DFT results

At the HSEsol+SOC level, VMo4 (C2/m) shows a density of states within about 0.2 eV of the Fermi level of 0.407 states/eV per atom.